Computed values

When triclinic Be2LiRbF6 (P1) is calculated with r2SCAN, of the electrons alone, at long wavelengths, the birefringence is 0.010 and the refractive index is 1.377.
We ran r2SCAN+rVV10 on CaTeBrF (P21/m) and found that its volume is 24 Å³ per atom.
When tetragonal Ru3NiLi2Si2 (P-4m2) is calculated with PBEsol, harmonic, the lowest optical phonon at Γ (negative if imaginary) by PBEsol is 117 cm⁻¹, the highest phonon at Γ without the LO shift by PBEsol is 550 cm⁻¹, the lowest phonon among the waves that double the cell (negative if imaginary) by PBEsol is 86 cm⁻¹, the most imaginary phonon (negative, or 0 if there is none) by PBEsol is 0 cm⁻¹, the top of the phonon spectrum by PBEsol is 551 cm⁻¹ and the mean phonon frequency by PBEsol is 287 cm⁻¹.
We ran DFT (r2SCAN) on tetragonal AlLi2Si3 (P-4m2) and found that its net magnetic moment is 0.0 μB per atom.